DFT results

Crystal, System, Functional, Remark, "Minimax barrier for long-range diffusion starting at the lowest-energy site, charge state +1 [eV]"
H at an interstitial site in a-InGaZnO4, "simulation cell of 168 atoms, sample ID 3", DD-PBE0, "a learned potential made the glass; the activation energy is too high, to judge by measurements", 1.71